{"formula": "Ni", "sg": "Fm-3m", "case": "atomic O_ads on the (111) face, 12.0 Å terraces separated by type-A steps on unreconstructed (557), one step-bound O for every 7.3 Å of step, each with 2 step-edge and 2 step-bottom Ni neighbors", "xc": "GGA-PBEsol", "Δz above the unrelaxed step-edge atoms [Å]": -0.32, "in-plane offset Δx from the unrelaxed step edge in the step-down direction [Å]": 1.29, "closest O-Ni contact [Å]": 1.87}
{"formula": "Cu", "sg": "Fm-3m", "case": "indium impurity atom on the (111) facet, surface: vicinal (332) (unreconstructed), step: B (close-packed, triangular microfacet), terrace width: 11.7 Å, line density: 1 In/7.6 Å of step, site: substitutional In_Cu in the step edge", "xc": "GGA-PBEsol", "Δz above the unrelaxed step-edge atoms [Å]": 0.26, "in-plane offset Δx from the unrelaxed step edge in the step-down direction [Å]": 0.15, "closest In-Cu contact [Å]": 2.60}
{"formula": "Ru", "sg": "P63/mmc", "case": "adsorbed atomic H on the (0001) surface, unreconstructed, with the B step (close-packed, with a triangular microfacet), on the vicinal (01-19) surface with terraces 10.5 Å wide on average, between A and B steps in turn, one H per 8.1 Å of step, with H at the step, bonded to 1 Ru of the terrace, 2 Ru of the step's foot and 1 Ru of the step's edge", "xc": "GGA-PBEsol", "Δz above the unrelaxed step-edge atoms [Å]": -0.94, "in-plane offset Δx from the unrelaxed step edge in the step-down direction [Å]": 1.65, "closest H-Ru contact [Å]": 1.93}
{"formula": "Ag", "sg": "Fm-3m", "case": "adsorbed atomic Cl on the (111) surface, unreconstructed, with the B step (close-packed, with a triangular microfacet), on the vicinal (332) surface with terraces 13.2 Å wide, one Cl per 8.6 Å of step, with Cl at the step, bonded to 1 Ag of the step's edge and 1 Ag of the terrace", "xc": "GGA-PBEsol", "Δz above the unrelaxed step-edge atoms [Å]": 0.14, "in-plane offset Δx from the unrelaxed step edge in the step-down direction [Å]": 2.40, "closest Cl-Ag contact [Å]": 2.49}
{"formula": "Mo", "sg": "Im-3m", "case": "solute Ag on the (110) surface, unreconstructed, with the step along [1-11], on the vicinal (5 4 -1) surface with terraces 11.5 Å wide, one Ag per 8.1 Å of step, with Ag in place of a top-layer Mo atom at the step's foot", "xc": "GGA-PBEsol", "Δz above the unrelaxed step-edge atoms [Å]": -1.83, "in-plane offset Δx from the unrelaxed step edge in the step-down direction [Å]": 1.54, "closest Ag-Mo contact [Å]": 2.71}